Formula  Space group  System  Functional  Remark  Result
orthorhombic Pb2ZnS2Se  Cmc21  biaxial ε∥ = -0.5%, (001) plane  GGA-PBEsol  -  hole effective mass mh* harmonically averaged over directions 0.891 m_e; strain energy Es 0.402 meV atom⁻¹; mean in-plane stress (negative in compression) -0.397 GPa
orthorhombic ZnSiO3  Amm2  -  HSE  doubtful  hole effective mass mh* harmonically averaged over directions 1.787 m_e